First-principles data

DFT (PBEsol) predicts that F4MgNa2 in I4/mmm has a bulk modulus of 59 GPa.